Calculations on a substitutional boron dopant paired with a substitutional zinc dopant in Si (spin magnetic moments of 0 and 1 μB in charge states -1 and -2, respectively) with r²SCAN (remark: the pair isn't bound at some charges; this method missed its lab check) yield an ε(−/2−) − E_v of 0.57 eV and an E_c − ε(−/2−) of 0.20 eV.
Calculations on an In atom (neighbours O at 2.09, 2.13, 2.16, 2.20 and 2.21 Å; nearest metal Zn at 3.14 Å; 2.42 Å from the defect) at an O vacancy (charge +1; the missing O was bonded to 3 In and 2 Zn; nearest metals Zn at 1.8 Å, In at 2.2 Å, In at 2.4 Å, Zn at 2.5 Å and In at 2.7 Å) in amorphous In-Zn-O with In:Zn = 1:2 with r²SCAN (remark: a learned potential made the glass; it may ionize in a larger cell; this form is never the stable one in HSE06) yield an atomic s spin population ρ_s in the PAW sphere of 0.003 electrons, a p component of the local spin magnetization in the PAW sphere of 0.000 electrons and a d-projected spin population within the atomic PAW sphere of 0.002 electrons.
With GGA-PBEsol, we obtain for wurtzite Ga0.75Sc0.25N doped with 16.7% La on the cation sites (0 GPa, one Ga28Sc12La8N48 quasirandom supercell, lowest of the unconstrained ferroelectric switching paths found, 48 formula units) (remark: not checked against measurements) a ferroelectric switching energy barrier of 32.4 meV per formula unit.
Calculations on wurtzite MgO with 6 Be for Mg in 16 formula units (relaxed to zero stress, lowest-energy configuration sampled, SG P1) with r²SCAN+rVV10 (remark: not checked against measurements; the wurtzite cell's phonons weren't tested) yield an average Mg bond length of 1.998 Å, an effective coordination number (ECN) of magnesium of 4.3, an average Be bond length of 1.660 Å and an effective coordination number (ECN) of beryllium of 3.9.
Calculations on an unsupported Ø 0.83 nm nanowire with [100] axial orientation, made of Rh (space group Fm-3m, #225) (15 atoms per unit cell) with PBEsol on rescaled r²SCAN geometries (remark: functionals differ widely on its moments) yield a highest atom-resolved magnetic moment of 0.19 μB, a minimum local magnetic moment (negative if antiparallel to the largest) of -0.07 μB and a summed site magnetic moments Σm_i per 15-atom cell of 1.26 μB.
With r²SCAN ΔSCF on r²SCAN+rVV10 geometries, we obtain for a C atom (bonded to 3 H and O; one of 4 alike) of intact adsorbed Ti(OMe)4 on a-Al2O3 (7.2 OH/nm²) (0.90 nm⁻² coverage) (remark: its lab check passed, but had no case like this; one small patch, and a learned potential made the glass; the surface is metastable, as it has a lower form) a BE(C 1s) relative to E_vac of the surface prior to adsorption (single-line experimental calibration) of 291.87 eV.
With HSE06, we obtain for an interstitial hydrogen atom in zinc-blende GeSi (space group F-43m, #216) (ordered phase of the alloy, lowest-energy point on the hopping path) (remark: not checked against measurements) a trace of the relaxation volume tensor for q = +1, E_F at the VBM of 10.8 Å³ and an Ω_rel for q = +1 with E_F at the conduction-band minimum of 8.0 Å³.
Calculations on the elementary step WOF4* + H* → WOF3* + HF* on W(110) with RPBE//rev-vdW-DF2 (remark: this method puts whole depositions too far uphill) yield a reaction energy at infinite separation of the adsorbed species of 0.65 eV.
With ωB97M-V//ωB97X-D3(BJ), we obtain for formation of the Co(CO)3⁻ product ion from gas-phase Co(SiH3)(CO)3⁻ by SiH3 loss (remark: not checked against measurements; the double hybrid and the other functionals disagree) a dissociation energy (T = 0 K) of 2.78 eV.
Calculations on a vacant phosphorus site in InP (charge 0, spin 1/2, about D2d symmetry, nucleus: P with 4 In at 2.56 to 2.65 Å, 2.65 Å from the atom with the most spin, mean of 4 alike) with DD-PBE0 on HSE06 geometries (remark: this charge is never the stable one; a mean over unlike nuclei or directions; the isotropic part lacks core polarization) yield an A_iso(³¹P) of -7.07 MHz and a dipolar ³¹P hyperfine coupling T (A∥ = A_iso + 2T) of -1.44 MHz.
With ωB97X-D3(BJ), we obtain for gaseous SiMe(vinyl)⁺ (doublet, cation of: methyl(vinyl)silicon) a smallest silicon–carbon internuclear separation (central atom to ligand) of 1.803 Å, a longest center-to-ligand Si–C distance of 1.838 Å and an angle subtended at Si by two C atoms of 121 °.
Calculations on a 5-layer stack of WS2 in AbA BaB AcA BaB AbA stacking (sites lettered from the bottom, anions in capitals) with rev-vdW-DF2 (remark: not checked against measurements) yield an average electrostatic potential at the atoms of layer 2 relative to those of layer 1 (layers numbered from the bottom) of 8.3 mV, an average electrostatic potential at the atoms of layer 3 relative to those of layer 2 (layers numbered from the bottom) of -59.7 mV, an average electrostatic potential at the atoms of layer 4 relative to those of layer 3 (layers numbered from the bottom) of 59.7 mV and an average electrostatic potential at the atoms of layer 5 relative to those of layer 4 (layers numbered from the bottom) of -8.3 mV.